DFT results

| Compound | Symmetry | System | Method | Remark | Result | experimental value |
|---|---|---|---|---|---|---|
| tetragonal LaBiGa2S6 | #123 | - | PBEsol | - | density of states within about 0.2 eV of the Fermi level 0.253 states/eV per atom | - |
| tetragonal CdCoO2 | #123 | - | CHGNet 0.3.0 (machine-learned potential) | not the ground state | shear modulus (Hill average) 37.64 GPa; Young's modulus (Hill average) 104.9 GPa; elastic constant C11 228.0 GPa; elastic constant C12 147.3 GPa; elastic constant C13 134.3 GPa; elastic constant C33 200.2 GPa | - |
| cubic Eu3FeO | #221 | -2% biaxial strain parallel to (110) | PBE | - | largest spin moment on one atom 6.544 μB; energy relative to the unstrained cell -3.439 meV/atom; mean in-plane stress, positive in tension -1.942 GPa | - |
| trigonal ordered ZnSe0.5Te0.5 | #156 | - | r2SCAN | - | volume 25.6 Å³/atom | - |
| tetragonal LiPbP | #131 | - | PBEsol | - | volume 25.3 Å³/atom | - |
| tetragonal LaPd2Ge2 | #139 | pressurized to 8 GPa | LDA | - | volume 17.5 Å³/atom | - |
| Cd3In2GeO8 | Cm | - | PBE | - | volume 14.4 Å³/atom | - |
| tetragonal CeNi2Ge2 | #139 | - | AM05 | doubtful | density of states within about 0.2 eV of the Fermi level 1.382 states/eV per atom | - |
| Th2PtAu3 | P-6m2 | - | MACE-MPA-0 (machine-learned potential) | - | bulk modulus 111 GPa | - |
| monoclinic NiWO4 | #13 | ferromagnetically ordered | mBJ | - | net magnetic moment 0.33 μB/atom | - |
| As2Se3 | - | nanosheet, uniaxial strain εxx = +2.4%, x ∥ shortest lattice vector | HSE06+D3(BJ) | - | ionization energy 5.51 eV | - |
| beta-Sn | #141 | - | rVV10 | - | density of states within about 0.4 eV of the Fermi level 0.537 states/eV per atom | - |
| rhombohedral MnSe | #166 | pressurized to 4 GPa | HSE06 | - | theoretical band gap 2.33 eV | MnSe (NaCl type, Fm-3m) at ambient pressure: band gap = 2.5 eV |
| orthorhombic TaW3Se8 | #25 | under biaxial strain of +3% in the (010) plane, other dimensions fixed | GFN1-xTB (tight binding) | - | density of states within about 0.4 eV of the Fermi level 0.281 states/eV per atom; energy relative to the unstrained cell 19.82 meV/atom; mean in-plane stress, positive in tension 5.394 GPa | - |
| rhombohedral ordered YSc0.5Al0.5N2 | #166 | - | PBE | without LO-TO splitting | highest zone-center phonon frequency 627 cm-1 | - |
| GaAl2N3 | P63mc | - | PBE+D3(BJ) | doubtful: it includes the strain energy of another functional's geometry | formation energy -1.18 eV/atom | - |